1. Sc2InGa2N5 in R3m, #160: MACE-MPA-0 (machine-learned potential) heat of formation -0.69 eV/atom